1. β-Si3N4(0001) with 6.0 F and 6.0 NH per nm², band of the N-H stretch of weakly hydrogen-bonded NH bonded to two Si (9 modes per cell), 1.5 nm² cell: rev-vdW-DF2 mean length of the bonds involved in the stretch 1.023 Å
2. Mo(110) (clean), band of the antisymmetric Mo-O stretch of O bonded to C and three Mo (one mode per cell) at the reacting site before the step OMe* → O* + CH3* (earlier: OMe is adsorbed alone), 1.1 nm² surface cell: r2SCAN+rVV10 mean length of the bonds involved in the stretch 2.211 Å, Cartesian IFC between the bonded atoms in the bond direction 4.2 eV/Å², proportion of the band due to the named motion 70 %
3. amorphous SiO2 with 4.1 OH/nm², band of the O-H stretch of OH bonded to Si (2 modes per cell) at the reacting site before the step O-H* + SiMe3(OMe) → O-SiMe2(OMe)* + CH4, 1.5 nm² surface cell: r2SCAN+rVV10 (remark: one small patch, and a learned potential made the glass) mean length of the bonds involved in the stretch 0.960 Å, Cartesian IFC between the bonded atoms in the bond direction 50.7 eV/Å²
4. Si(110) covered with hydrogen except at the reacting site, band of the Ge-Si stretch of SiH2 bonded to C and Ge (one mode per cell) at the reacting site after the step SiH3CH3(g) → SiH2CH3* + H* (at two bonded surface atoms (bare Ge and bare Ge)), 1.3 nm² surface cell: r2SCAN+rVV10 (remark: the product may have lower forms) mean length of the bonds involved in the stretch 2.393 Å, Cartesian IFC between the bonded atoms in the bond direction 7.9 eV/Å²
5. hydroxylated (-111) surface of monoclinic HfO2 with 2.3 terminal OH/nm² and 2.3 bridging OH/nm², band of the Ru-C stretch of CH bonded to two C and Ru (2 modes per cell) at the reacting site after the step O-H* + Ru(EtCp)(dmpd) → O-Ru(EtCp)* + Hdmpd (dmpd = 2,4-dimethylpentadienyl), 1.3 nm² surface cell: r2SCAN+rVV10 (remark: the product may have lower forms) mean length of the bonds involved in the stretch 2.131 Å, Cartesian IFC between the bonded atoms in the bond direction 7.9 eV/Å², proportion of the band due to the named motion 33 %
6. Ir(111) (clean), band of the symmetric Si-C stretch of CH3 bonded to Si (one mode per cell) at the reacting site after the step SiHMe3 → SiMe3* + H*, 1.0 nm² surface cell: r2SCAN+rVV10 (remark: the product may have lower forms) mean length of the bonds involved in the stretch 1.881 Å, Cartesian IFC between the bonded atoms in the bond direction 13.5 eV/Å²
7. hydroxylated α-Al2O3(0001), with 15.3 bridging OH per nm², band of the antisymmetric C-H stretch of CH3 bonded to C (4 modes per cell) at the reacting site after the step Ru(dmbd)(CO)3 → Ru(dmbd)(CO)2* + CO (dmbd = 2,3-dimethylbutadiene), 1.4 nm² cell: DFT (PBEsol) (remark: the product may have lower forms) mean length of the bonds involved in the stretch 1.102 Å
8. AlN(10-10) passivated with one NH2 group on every outermost Al and one H atom on every outermost N, band of the symmetric N-H stretch of hydrogen-bonded NH2 bonded to Al (one mode per cell) at the reacting site before the step N-H* + N-Hf(NH2)3* → (N)2Hf(NH2)2* + NH3 (earlier: HfCl4 binds at N-H and loses Cl as HCl, then NH3 replaces the grafted group's Cl with NH2, releasing HCl (three times)), 0.9 nm² surface cell: rev-vdW-DF2 mean length of the bonds involved in the stretch 1.028 Å
9. Ge(100)-(2×1) with 0.5 ML SH and 0.5 ML H (one of each on every dimer, SH all on one side of the row), band of the Ge-S stretch of SH bonded to Ge (2 modes per cell) at the reacting site after the step S-H* + Hf(NMe2)4 → S-Hf(NMe2)3* + HNMe2, 1.3 nm² surface cell: r2SCAN+rVV10 (remark: the product may have lower forms) mean length of the bonds involved in the stretch 2.250 Å, Cartesian IFC between the bonded atoms in the bond direction 9.9 eV/Å²
10. Ru(0001) covered by a quarter monolayer of hcp-hollow O in a (2×2) structure, band of the C-H stretch of CH3 bonded to C (the higher in wavenumber of 2 such; one mode per cell) at the reacting site after the step ZnEt2 → ZnEt* + Et*, 1.0 nm² surface cell: rev-vdW-DF2 (remark: the product may have lower forms) mean length of the bonds involved in the stretch 1.106 Å
11. hexagonal La2O3(0001) hydroxylated to 10.0 OH groups per nm², band of the antisymmetric Hf-O stretch of O bonded to Hf and three La (mixed with the antisymmetric La-O stretch of O bonded to Hf and three La; one mode per cell) at the reacting site after the step O-H* + O-HfCl3* → (O)2HfCl2* + HCl (earlier: HfCl4 binds at O-H and loses Cl as HCl), 1.2 nm² surface cell: DFT (PBEsol) (remark: one of several forms of this termination; the product may have lower forms) mean length of the bonds involved in the stretch 2.031 Å
12. hydroxylated (001) surface of monoclinic ZrO2 with 7.5 bridging OH groups per nm², band of the Mo-O stretch of O bonded to Mo and Zr (one mode per cell) at the reacting site after the step O-H* + MoO2Cl2 → O-MoO2Cl* + HCl, 1.1 nm² surface cell: DFT (PBEsol) (remark: the product may have lower forms) mean length of the bonds involved in the stretch 1.753 Å
13. amorphous InGaZnO4 with 6.9 OH per nm², band of the symmetric C-H stretch of CH2 bonded to C and N (2 modes per cell) at the reacting site before the step O-SiH2(NEt2)* + H2O → O-SiH2(OH)* + HNEt2 (earlier: SiH2(NEt2)2 binds at O-H and loses NEt2 as HNEt2), 1.2 nm² cell: r2SCAN+rVV10 (remark: one small patch, and a learned potential made the glass) mean length of the bonds involved in the stretch 1.097 Å, Cartesian IFC between the bonded atoms in the bond direction 28.4 eV/Å²